amorphous carbon hydrogenated to 36 at.% H (model composition C96H54), one triplet O2 molecule, at one cell's lowest site, centred 2.63 Å from the nearest atom of the undisturbed glass, closest contact O to H 2.55 Å
functional: r2SCAN on r2SCAN+rVV10 geometries
remark: not checked against measurements; the glass is a bond-switching model; the search can miss sites where the gas takes an electron or reacts; another electronic state may be lower
solution energy (from the free gas, negative if bound): -0.09 eV